Computed values

* Be2CuInTe4 (space group I-42m): DD-r2SCANH theoretical smallest direct gap 2.141 eV